Simulation summary

## Ag1 Ba1 O2 (Cmcm)
DFT-PBEsol results
average volume per atom: 18 A^3/atom

## Ag2 Hg2 P2 S1 Se7 (P1)
PBEsol+D3(BJ) results
remark: doubtful: it includes the strain energy of another functional's geometry
mixing energy relative to AgHgPS$_{4}$ and AgHgPSe$_{4}$ in the Pc structure: 3.067 meV atom⁻¹

## ordered Si$_{0.5}$Ge$_{0.5}$Cl$_{2}$ (Pmn2$_{1}$), biaxially strained by +2% in the (100) plane
DFT (LDA) results
min. optical phonon freq. at Γ (imag. as negative): 14.79 cm⁻¹

## Cu1 In1 Sc1 (P6$_{3}$/mmc)
DFT-r2SCAN results
ab-plane ρ × λ: 14.51 10⁻¹⁶ Ω m²
out-of-plane (c-axis) ρλ product: 6.992 10⁻¹⁶ Ω m²
polycrystalline Poisson's ratio ν (Hill average): 0.277
longitudinal wave velocity of the polycrystalline aggregate: 4.761 km/s
transverse sound velocity v$_{t}$ of the polycrystalline aggregate: 2.646 km/s
Debye temperature from elastic wave velocities: 330.6 K